| Compound | Symmetry | Method | ΔEf [eV atom⁻¹] |
|---|---|---|---|
| monoclinic ZnCa2NSb | P2_1/m, monoclinic | r2SCAN meta-GGA | -0.93 |